Computed values

## HgCdTeS [R3m]
HSE06+D3 results
formation energy: -0.39 eV per atom

## KNaBi2Ti4O12 [R3]
DFT (r2SCAN) results
formation energy: -2.65 eV per atom

## zinc gold gallium oxide (Zn2AuGaO4) [I-42m]
DFT (r2SCAN) results
formation energy: -1.28 eV per atom

## GeSiTe3 [P-31m]
DFT (r2SCAN) results
formation energy: -0.06 eV per atom

## barium platinum germanide (BaPtGe3) [I4mm]
DFT (r2SCAN) results
formation energy: -0.68 eV per atom

## rubidium calcium chloride (Rb2CaCl4) [I4/mmm]
DFT (r2SCAN) results
formation energy: -2.47 eV per atom

## neodymium copper antimonide (NdCuSb2) [P4/nmm]
DFT (r2SCAN) results
formation energy: -0.77 eV per atom

## Li3Ag3Sn [P63/m]
r2SCAN+rVV10 results
formation energy: -0.23 eV per atom

## Cu2CdGeTe3Se [Cm]
r2SCAN+rVV10 results
formation energy: -0.24 eV per atom

## BaP3 [C2/m]
DFT (r2SCAN) results
formation energy: -0.84 eV per atom

## calcium platinum nitride (Ca2PtN2) [C2/m]
r2SCAN+rVV10 results
formation energy: -0.78 eV per atom

## PrPd2Cu2Ag intermetallic [Imm2]
DFT (r2SCAN) results
formation energy: -0.46 eV per atom